{"compound": "α-cristobalite SiO2(101) with 4.9 F per nm²", "system": "ligand transfer F* + SOCl2 → Cl* + SOFCl, which hands Cl to a top Si atom (originally bonded to 3 O and 1 F), 1.63 nm² cell", "method": "r2SCAN+rVV10", "remark": "not checked against measurements", "E_ads before reaction (negative = bound) [eV]": -0.36, "reaction energy from the separated reactants to the separated products [eV]": 0.48, "E(adsorbed products) − E(separated reactants) [eV]": 0.28, "E_des of the gaseous product [eV]": 0.20}
{"compound": "wurtzite ZnO with Li on 16.7% of the cation sites and Y on 16.7% of the cation sites", "system": "stress-free, one quasi-random Zn32Li8Y8O48 cell", "method": "HSE06", "remark": "not checked against measurements", "stiffened longitudinal acoustic velocity along c [km s⁻¹]": 5.73}
{"compound": "diamond cubic Si", "space_group": "Fd-3m", "system": "Sb on Si's site next to Zn on Si's site, charge 0, spin 1/2, about Cs symmetry", "method": "DD-PBE0 on HSE06 geometries", "remark": "probably depends on the cell's size", "spin population summed over all Sb atoms [electrons]": 0.01, "spin population summed over all Si atoms [electrons]": 0.89, "spin population summed over all Zn atoms [electrons]": 0.10}
{"compound": "w-AlN(0001) capacitor (Pt(111) electrodes, shorted, V = 0)", "system": "16-cation-layer film, fcc Pt electrodes strained to the film's lattice, monodomain, sharp interfaces", "method": "PBEsol on r2SCAN+rVV10 geometries", "remark": "not checked against measurements; an electrode reconstructed", "internal electric field along the film normal (positive along the polarization) [MV/cm]": 0.0}
{"compound": "substitutional Ti on Al sites at the (112)[11̄0] symmetric tilt grain boundary of θ-phase CuAl₂", "system": "one impurity atom per 0.83 nm²", "method": "RPBE", "remark": "not checked against measurements", "min E_seg vs. substitutional solute in bulk CuAl₂ (E_seg < 0: segregation favored) [eV]": -0.43}
{"compound": "amorphous indium-zinc oxide (1:3 In:Zn)", "system": "O atom (bonded to 2 In and 2 Zn; 2.94 Å from the defect) at an O vacancy holding one H (charge -1; as H on metal; the missing O was bonded to 1 In and 3 Zn; nearest metals Zn at 1.9 Å, Zn at 2.0 Å, Zn at 2.1 Å, In at 2.1 Å and Zn at 3.0 Å)", "method": "r²SCAN", "remark": "not checked against measurements; a learned potential made the glass; it may ionize in a larger cell; metals trap two of the electrons, and in HSE06 such forms are almost never as stable as charge +1; without the cell's charged background, about 0.2 eV higher per unit of positive charge; with the core hole its sign may differ", "O 1s binding energy shift without final-state effects, relative to the O average in the defect-free film [eV]": 0.12, "ΔEB(O 1s, initial state) with respect to the same site in the defect-free cell [eV]": 0.07}
{"compound": "TiSi2", "space_group": "Fddd", "system": "0.2 at.% excess Si, with a the shortest axis and c the longest", "method": "PBEsol + dilute-defect thermodynamics", "remark": "the same calculation in r2SCAN missed its lab check on diffusion in compounds", "effective Arrhenius activation energy at 300 °C for vacancy-mechanism diffusion along [010] via V_Si, vacancy formation included [eV]": 4.16, "effective Arrhenius activation energy at 300 °C for vacancy-mechanism diffusion along [010] via V_Ti, vacancy formation included [eV]": 4.48, "effective Arrhenius activation energy at 300 °C for interstitial diffusion of Si along [010], defect formation included [eV]": 1.89, "effective Arrhenius activation energy at 300 °C for interstitial diffusion of Ti along [010], defect formation included [eV]": 7.01}
{"compound": "cubic BN", "system": "Bᵢ center, charge +2, spin 1/2, about C3v symmetry, nucleus: N with 4 B at 1.54 to 1.58 Å, 3.54 Å from the atom with the most spin, mean of 3 alike", "method": "DD-PBE0 on HSE06 geometries", "remark": "this charge is never the stable one", "¹⁴N Fermi contact hyperfine constant [MHz]": 5.46, "¹⁴N anisotropic hyperfine constant b (A∥ = a + 2b) [MHz]": 0.23, "e²Qq/h (¹⁴N) [MHz]": 0.20, "site spin magnetisation (Voronoi-cell integration) [electrons]": 0.004}
{"compound": "dissociation of adsorbed O₃ into adsorbed O₂ and O on Ir(211)", "method": "harmonic transition-state theory on RPBE//rev-vdW-DF2", "remark": "it probably has a faster way to split; no saddle, as the path falls straight to the products", "log10(k_rev/s⁻¹) at 300 °C, per site at unit coverages": -10.9, "log10 of the reactive sticking probability at 300 °C": 0.0}
{"compound": "O at an interstitial site in amorphous In-Zn oxide (In:Zn = 5:1 at. ratio)", "system": "at a site where it rests at charge 0 as a peroxide ion, with O bonded to In at 2.24 Å, In at 2.26 Å, In at 2.48 Å, and O bonded to Zn at 1.99 Å, In at 2.16 Å, In at 2.47 Å", "method": "HISS", "remark": "a learned potential made the glass; not checked against measurements, and a related check on crystals missed; a single hole may be bound too weakly; one site in one model; a lower form of another sort isn't counted", "defect correlation energy U_eff [eV]": -1.48}
{"compound": "the aqueous cleavage of the Si-N bond of Si(OH)3-NH2 (a cluster model of silicon nitride) by OH⁻", "system": "no further explicit waters, etchant at 1 mol/L, associative path", "method": "ωB97M-V/C-PCM//B3LYP-D4", "remark": "this method missed its lab check; with so few waters the separated reactants lie too high, so the etchant seems too reactive", "free energy of the pre-reaction complex with respect to the isolated reactants at 25 °C [kJ/mol]": -63.0, "Gibbs free energy of the first transition state (Si-O bond formation) relative to the separated reactants at 25 °C [kJ/mol]": 37.3, "ΔG(INT) vs. separated reactants (adduct, 25 °C) [kJ/mol]": -24.1, "ΔG of the product complex vs. separated reactants (25 °C) [kJ/mol]": -94.2}
{"compound": "amorphous indium-zinc oxide (1:5 In:Zn)", "system": "O atom (neighbours Zn at 1.91 Å (which has 4 O), Zn at 1.92 Å (4 O), Zn at 1.92 Å (4 O); 2.51 Å from the defect) with the most spin in its sphere at interstitial H (charge 0; as H on metal; nearest metals Zn at 1.7 Å, Zn at 1.8 Å, Zn at 2.1 Å, Zn at 3.0 Å and Zn at 3.1 Å)", "method": "HSE06 on r2SCAN geometries", "remark": "a learned potential made the glass; the structure isn't a minimum in HSE06; this form is never the stable one in HSE06", "¹⁷O isotropic hyperfine coupling constant [MHz]": -18.7, "principal ¹⁷O hyperfine coupling constant of smallest magnitude [MHz]": 14.4, "¹⁷O hyperfine tensor eigenvalue of second-largest magnitude [MHz]": 14.9, "¹⁷O hyperfine coupling Azz (largest-magnitude principal value) [MHz]": -85.3}
{"compound": "gas-phase dissociative electron attachment e⁻ + InMe(NMe2)2 → In(NMe2)2⁻ + CH3", "method": "ωB97M-V//ωB97X-D3(BJ)", "remark": "not checked against measurements", "thermochemical onset at 0 K [eV]": 0.68}
{"compound": "amorphous MoO₃ surface bearing 4.1 OH groups per square nanometer, a model of the native oxide on Mo metal", "system": "reaction C3H9OSi* + H2O → C3H10OSi + OH* at a full inhibitor layer of (dimethylamino)trimethylsilane (bound by SiMe3(NMe2) + H* → SiC3H9* + C2H7N; 2.7 per nm²), A = 1.46 nm² per cell", "method": "r2SCAN+rVV10", "remark": "one patch of a glass that a learned potential made", "H–O separation at the saddle point for the bond that forms [Å]": 1.28, "O–Mo separation at the saddle point for the bond that forms [Å]": 2.19, "dTS(O–H) of the bond cleaved in the reaction [Å]": 1.14, "shorter of the two scissile oxygen–molybdenum bond distances at the transition state [Å]": 2.22, "longer of the two scissile O–Mo bond lengths in the TS geometry [Å]": 3.19, "lower limit on the imaginary-mode wavenumber at the TS [1/cm]": 299}
{"compound": "splitting of CCCCC* into CCC* + C2* on the mixed aluminum/nickel-terminated NiAl(110) surface", "method": "rev-vdW-DF2", "remark": "this method missed its lab check", "ETS − EIS, with the adsorbed reactant as initial state [eV]": 1.31}
{"compound": "beta-Si₃N₄", "system": "Oᵢ center", "method": "HSE06", "remark": "a lower state may be missing; a charge may not be stable; the carriers may be the host's own; the host's gap may be too narrow; this method missed its lab check", "(2+/+) CTL above the VBM [eV]": 0.01, "(2+/+) CTL below the CBM [eV]": 5.76, "(+/0) CTL above the VBM [eV]": 0.07, "(+/0) CTL below the CBM [eV]": 5.69}
{"compound": "an isolated pair of neutral H and Zn atoms", "system": "lowest electronic state found", "method": "scalar-relativistic r2SCAN", "energy of the highest occupied orbital at an internuclear distance of 0.25 Å [eV]": -3.32, "energy of the highest occupied orbital at an internuclear distance of 0.3 Å [eV]": -3.34, "energy of the highest occupied orbital at an internuclear distance of 0.35 Å [eV]": -3.36, "energy of the highest occupied orbital at an internuclear distance of 0.4 Å [eV]": -3.39, "energy of the highest occupied orbital at an internuclear distance of 0.45 Å [eV]": -3.42, "energy of the highest occupied orbital at an internuclear distance of 0.5 Å [eV]": -3.46}
{"compound": "gas-phase dissociation Mg(tBu)Cl⁺ → Mg(tBu) + Cl⁺", "method": "ωB97M-V//ωB97X-D3(BJ)", "remark": "not checked against measurements", "energy of dissociation at 0 K [eV]": 10.14}
{"compound": "L12 Mg₃In", "method": "RPBE + Boltzmann transport", "remark": "the same calculation in r2SCAN missed its lab check", "electron mean free path at 295 K, ρλ/ρph [nm]": 14.6, "current-weighted electron MFP at 295 K [nm]": 15.2}
{"compound": "Mo(111) with adsorbed cyclo-C(CH₂CH₃)CH₂CH₂CH₂CH₂CH", "method": "optB88-vdW//rev-vdW-DF2", "remark": "the same calculation in rev-vdW-DF2 missed its lab check on binding energies", "ΔG_ads (harmonic approximation, 200 °C, 10 Pa) [eV]": -0.07, "ΔG_ads (harmonic approximation, 300 °C, 10 Pa) [eV]": 0.23, "ΔG_ads (harmonic approximation, 400 °C, 10 Pa) [eV]": 0.52}
{"compound": "dissociation of adsorbed Al(CH₃CH(CH₂)CH₃)F into adsorbed AlF and CH₃CH(CH₂)CH₃ on Al-terminated Al₃Ti(110)", "method": "optB88-vdW//rev-vdW-DF2", "remark": "this method puts whole depositions too far uphill", "surface reaction energy ΔE, each adsorbate in its own cell [eV]": 0.63}
{"compound": "the reaction Ta(HCl)(NH)Cl4* → Ta(NH)Cl4* + HCl* on N-terminated ε-TaN(10-11)", "method": "RPBE//rev-vdW-DF2", "remark": "a lower path, on which other bonds change too, may exist; a reactant or product has no intact minimum; further bonds break past the saddle", "ETS − EIS, with the adsorbed reactant as initial state [eV]": 0.69}
{"compound": "bare Ru(0001)", "system": "surface Ru atom (bonded to 9 Ru, and to N of the adsorbate; 0.1 Å above the adsorbate-free surface's top heavy atom) beside reacted SiH2(NHtBu)2 (split into C8H21N2Si (on Ru) and H (on Ru)), coverage 0.63 per nm²", "method": "r2SCAN+rVV10", "remark": "other products may be lower", "smallest bonded Ru–Ru distance [Å]": 2.61, "length of the longest ruthenium–ruthenium bond [Å]": 2.78, "interatomic distance of the Ru-N bond (substrate to adsorbate) [Å]": 2.25}
{"compound": "He + Mn system (two neutral atoms in free space)", "system": "unrestricted formalism, lowest electronic state obtained", "method": "scalar-relativistic r2SCAN", "⟨S²⟩(R = 3.25 Å)": 8.78}